Calculated properties

| formula | theory | remark | common logarithm of the doping limit per cubic centimetre |
|---|---|---|---|
| 4H-SiC co-doped with Al (10^19.6 cm⁻³) and Ge (10^19.8 cm⁻³) and grown at 1525 °C with an anion share of 1 | VASP (PBEsol) | in holes, at the solubility limit | 19.46 |
| 4H-SiC crystal grown in hydrogen (10^−1 bar, 1950 °C, anion share 1) with Al incorporated at 10^18.8 cm⁻³ | VASP (PBEsol) | hydrogen from H2 or its compound with the anion, whichever gives it the lower chemical potential; in holes, at the solubility limit | 20.48 |
| GaAs with 45% AlAs, doped with 10^18.6 cm⁻³ Mg, grown at 700 °C with anion share 1 and 10^−1 bar of hydrogen, annealed at 450 °C | VASP (PBEsol) | in holes, at the solubility limit | 19.35 |
| Al-doped 4H-SiC (N_Al = 10^17.8 cm⁻³, T_growth = 1500 °C, anion share = 1) | HSE06 defect energies in mass action | in holes, at the solubility limit | 18.08 |
| P-doped ZnTe (10^19.23 cm⁻³) grown at 1000 °C with an anion share of 0.23 | Our DFT code (r2SCAN) | in holes, at the solubility limit | 20.42 |
| Be-doped GaSb (10^20.3 cm⁻³) grown at 600 °C with an anion share of 1 | VASP (PBEsol) | in holes, at the solubility limit | 20.48 |
| BAs doped with beryllium (10^19 cm⁻³) and nitrogen (10^15.37 cm⁻³) and annealed at 600 °C following growth at 900 °C in 10^−1 bar of hydrogen with anion share 0.5 | VASP (PBEsol with hybrid band edges) | in holes, at the solubility limit | 17.08 |
| Na/Cl-codoped SnS (50% SnSe, N_Na = 10^17 cm⁻³, N_Cl = 10^16.3 cm⁻³, T_growth = 450 °C, anion share = 1) | VASP (PBEsol with hybrid band edges) | in holes, at the solubility limit | 19.83 |